Calculated properties

Crystal, Space group, System, Theory, Remark, Result
"fluorinated monoclinic HfO2(-111), with 18.3 F per nm², after adding 3.1 HF per nm²", -, "one impact of a neutral 25 eV Ar atom, incident along the surface normal, on a trajectory passing 1.60 Å from the F atom 2.5 Å below the top and 0.76 Å from the F atom 3.6 Å below the top, substrate at 0 K, at the moment of maximum force on the projectile", r2SCAN, "not checked against measurements; one trajectory, not a mean", "relative potential energy (reference: substrate at rest, projectile far from the surface) 9.07 eV"
amorphous SiO₂ slab bearing 4.1 OH per square nanometer of surface, -, "loss peak (mostly the C-H stretch of CH bonded to two C and Ru) in the infrared difference spectrum (after less before, reacting groups only, field normal to the surface, 20 cm-1 line width) of the step O-H* + O-Ru(C5H5)* → (O)2Ru* + CpH (earlier: RuCp2 binds at O-H and loses Cp as CpH), 1.5 nm² surface cell", r2SCAN+rVV10, "not checked against measurements; one small patch, and a learned potential made the glass; the product may have lower forms", "infrared (IR) absorption intensity lost per simulation cell, as for one line of the same height 1.0 km/mol"
diffusion of the interstitial H along the coincidence interface of Si-terminated CoSi2(111) with two sheets of graphene, -, "matched at 3:7 surface cells, rotated by 10.9°, graphene strained by 0.1% and 0.1%", r2SCAN+rVV10, the same calculation in r2SCAN missed its lab check; an idealized interface, defect segregation energy with respect to bulk CoSi₂ (negative = bound) -1.43 eV
formation of N(CH₃)₂* and NH₂* from (CH₃)₂NNH₂* on rhodium (111) precovered with CO at an areal density of 9.9 × 10¹⁴ cm⁻², -, supercell area of 1.01 nm², harmonic transition-state theory on rev-vdW-DF2, "this method missed its lab check on clean surfaces' barriers; the surface itself rearranges; the layer rearranges into a higher form than its reference, and a lower one may exist; any barrier to entering the layer is left out; the saddle is mainly another motion than the bond's breaking; may be too fast, as any rise to the separated fragments isn't counted", "log10 of the reactive sticking probability at 300 °C, assuming no blocking by the layer -4.7"
alpha-aluminum(III) oxide, "R3̄c, No. 167", "Ga-Y pair (Ga_Al–Y_Al), charge +1, spin 1/2, about C1 symmetry, nucleus: Al with 6 O at 1.83 to 1.95 Å, 1.93 Å from the atom with the most spin", DD-PBE0 on HSE06 geometries, -, ²⁷Al quadrupolar coupling constant 3.54 MHz; Voronoi spin population of the atom -0.004 electrons
cubic yttrium sesquioxide, -, "vacancy-vacancy pair (V_O–V_Y), defect charge 0, S = 1/2, Y position (6 × O, d_avg = 2.28 Å), ~C1 point symmetry", HSE06, this charge is never the stable one, summed spin population Σρ(O) 1.02 electrons; summed spin population Σρ(Y) -0.03 electrons
Cu, Fm-3m, "cleavage through a sheet of Ca on Cu sites in the (100) plane, 3.92 Ca per nm² or 1 per 4 primitive cells of the plane, neutral cell, cut between atomic planes 1.79 Å apart", RPBE on rescaled r2SCAN geometries, not checked against measurements, relaxed cleavage energy (sum over both faces) 1.242 J/m^2
AlSb (aluminium antimonide), -, Br replacing Sb (Br_Sb), G0W0 from r2SCAN + r2SCAN+rVV10 relaxation energies, "spin-orbit coupling matters here, and is left out; not converged with the cell's size; not checked against measurements", trap level Et − Ev (+2/0) 0.97 eV
diffusion of the pair of substitutional Ru and a vacancy on Al sites in bulk θ-CuAl2, -, -, RPBE, not checked against measurements, activation energy for migration 0.99 eV
hexagonal La2O3, P-3m1, "Cr on La's site, net spin 1 μB at charge +2 and 2 μB at charge +1", DD-r2SCAN, such values missed their lab check, "Franck–Condon relaxation energy in charge state +2 after a vertical transition from charge state +1 1.25 eV; Huang–Rhys factor in charge state +2, starting from the geometry of charge state +1 33; effective phonon energy at charge +2, +2/+1 configuration coordinate 34 meV; Franck–Condon relaxation energy in charge state +1 after a vertical transition from charge state +2 1.31 eV; Huang–Rhys factor in charge state +1, starting from the geometry of charge state +2 35; effective phonon energy at charge +1, +2/+1 configuration coordinate 34 meV"
Au (gold), "Fm3̄m, No. 225", "self-supporting film (orientation (111), thickness 1.19 nm), thickness: 5 atomic layers, top-side adsorbate: ordered Cl at 6.8 atoms/nm², temperature: 300 K, transport direction: [12̄1]", PBEsol + non-self-consistent spin-orbit coupling on rescaled r2SCAN geometries, not checked against measurements; the adsorbed atoms are so close that they probably repel and overlap, width-normalized ballistic conductance 11.2 G₀/nm; ballistic electrical conductance divided by cross-section area 0.735 ×10¹⁵ S/m²; bulk-normalized ballistic conductance per area 0.832; (σ/τ)/(σ/τ)_bulk at equal constant τ 0.636; ballistic conductance relative to the clean film along the same crystal direction 0.841
Pd_2 cluster on the clean distorted cubic TaN(100) surface, -, "most stable cluster geometry obtained, surface reaction not included", r2SCAN+rVV10, "this method missed its lab check; the slab's magnetism may be an artefact; this method wrongly makes the bulk metal magnetic; a soft, vacancy-free slab, unlike the real crystal", E_form per atom (vs. bulk metal) 0.92 eV
amorphous Ga-Zn oxide (Ga:Zn = 2:1), -, "O atom (bonded to 3 Ga; 3.90 Å from the defect) at interstitial H (charge -1; as a hydroxyl; nearest metals Ga at 2.4 Å, Ga at 2.4 Å, Ga at 2.7 Å, Zn at 2.8 Å and Ga at 3.1 Å)", r2SCAN, such values missed their lab check; a learned potential made the glass; metals trap two of the electrons; includes a lasting rearrangement of the glass, nuclear quadrupole coupling constant C_Q of ¹⁷O 5.42 MHz; EFG asymmetry parameter η 0.13
gas-phase protolysis Rh(EtCp)(cod) + HI → Rh(cod)I + EtCpH, -, "EtCpH: 1-ethylcyclopentadiene, cod: 1,5-cyclooctadiene", r2SCAN-D4//ωB97X-D3(BJ), the same calculation in ωB97M-V missed its lab check on activation energies; the saddle lies below the separated products, enthalpy barrier at 298 K with respect to the free reactants on the singlet potential energy surface 15.5 kJ mol⁻¹
K substituted at the Hf position in non-crystalline Hf₄₁Si₁₁N₄₈, -, arithmetic mean over sites, PBEsol on r2SCAN geometries, not checked against measurements; a learned potential made the glass; some hops differ from the host atom's; only 2 sites gave a value; sites were chosen for an easy hop of the host's atom, "ΔQ relative to Hf self-diffusion (ΔEm − Eb, vacancy mechanism, Eb > 0 for attraction) -1.77 eV"
HfO₂/SiO₂ on Si₀.₇₅Ge₀.₂₅(001) pseudomorphically strained to Si, -, "Ge atom (bonded to 2 Si at 2.35 Å, 1 P at 2.35 Å and 1 Ge at 2.45 Å; bonded to the added P; 1.8 Å into the Si0.75Ge0.25 from the Si0.75Ge0.25/SiO2 interface at the channel's lower face) at a Si dangling bond (backed by two Ge and one Si) with P in place of the Si (charge 0; 0.5 Å into the Si0.75Ge0.25 from the Si0.75Ge0.25/SiO2 interface at the channel's lower face) in a stack", r2SCAN ΔSCF on HSE06 geometries, atoms' shifts narrowly missed their lab check; one small model of the interface; the alloy is an ordered stand-in, Ge 2p XPS chemical shift relative to the average binding energy inside defect-free Si₀.₇₅Ge₀.₂₅ 0.10 eV
surface-fluorinated rutile-type SnO₂(110) with an areal F density of 9.3 nm⁻², -, "ligand transfer F* + Si(CH3)4 → CH3* + SiF(CH3)3, which hands CH3 to a top Sn atom (originally bonded to 5 O and 1 F), 1.29 nm² supercell", RPBE//r2SCAN+rVV10, r2SCAN+rVV10 missed its lab check on barriers; a higher saddle may lie on the way; a lower path may exist; sensitive to the slab's thickness; the product has a lower form, "overall activation energy with desorption included, taken as the largest climb from any state to a later one 1.93 eV"
HfZrO4, Pc, "F on O's site next to Sc on Hf's site, polar orthorhombic phase, Hf and Zr in alternate (001) planes, charge +1, spin 1/2, on the O site with 2 Hf and 1 Zr at a mean 2.11 Å, about C1 symmetry, nucleus: O with 2 Zr at 2.03 to 2.27 Å and 1 Hf at 2.12 Å, 2.56 Å from the atom with the most spin", HSE06, "a lower, rearranged state exists", smallest-magnitude principal value of the ¹⁷O hyperfine tensor 1.57 MHz; ¹⁷O principal hyperfine coupling constant (middle by magnitude) 1.95 MHz; largest-magnitude principal value of the ¹⁷O hyperfine tensor -48.2 MHz; core spin-polarisation contribution to A_iso(¹⁷O) 14.1 MHz
"chlorinated rutile TiO2(110), with 2.6 terminal Cl and 2.6 bridging Cl per nm²", -, "surface Cl atom (bonded to Cl and Ti; 0.1 Å above the adsorbate-free surface's top heavy atom) beside reacted F2 (split into 2 × F (on Ti)), θ = 0.87 nm⁻²", r2SCAN on r2SCAN+rVV10 geometries, other products may be lower, initial-state Bader charge of Cl (no core hole) 0.00 e
ML SnS₂ atop polar ML CuBiP₂S₆, -, "√3×√3/1×1 supercell, twist angle 30°, polar layer strained to match, its polarization pointing away from SnS₂, which is on its Cu-free side", optB86b-vdW, not checked against measurements, "interlayer gap Δz between the interfacial atomic planes 3.040 Å; step in the planar-averaged electrostatic potential, upper vacuum minus lower -0.371 V"
oxidative addition MoI₄(g) + N₂H₄(g) → Mo(NH₂)₂I₄(g), -, -, r2SCAN-D4//ωB97X-D3(BJ), the same calculation in ωB97M-V missed its lab check on activation energies; a lower saddle may exist, "enthalpy of the activated complex at 298 K relative to the separated-reactant asymptote (triplet route, elementary step 2 of 2) 27.2 kJ mol⁻¹"
InN (indium mononitride), "P6₃mc, No. 186", "wurtzite-type, sheared along [21̄1̄0] on (0001) with the remaining stresses relaxed to zero", r2SCAN, on a k-mesh that may miss the band edges, calculated E_gap (shear strain = 0%) 0.00 eV; calculated E_gap (shear strain = 1.4%) 0.00 eV; calculated E_gap (shear strain = 3.5%) 0.00 eV; calculated E_gap (shear strain = 7%) 0.00 eV; calculated E_gap (shear strain = 10.5%) 0.00 eV; calculated E_gap (shear strain = 14%) 0.00 eV
hydroxylated (111) surface of bixbyite-type In₂O₃ with a bridging OH coverage of 3.4 nm⁻², -, "C atom (in C4H12NSi; bonded to 2 H, N and C; one of 2 alike) of the adsorbed product of the step O-H* + SiH2(NEt2)2 → O-SiH2(NEt2)* + HNEt2, θ = 0.56 nm⁻²", HSE06 ΔSCF on r2SCAN+rVV10 geometries, not checked against measurements; the product may have lower forms, "core-level C 1s binding-energy shift relative to C bonded to 2 H, N and C in gaseous SiH2(NEt2)2 -1.17 eV"
amorphous In-Ga-Zn oxide (In:Ga:Zn = 1:1:2), -, "O atom (bonded to 3 In and 1 Zn at 2.09 to 2.15 Å), defect-free, quenched sample 8", HSE06 on r2SCAN geometries, such values missed their lab check; a learned potential made the glass, nuclear quadrupole coupling constant C_Q of ¹⁷O 2.78 MHz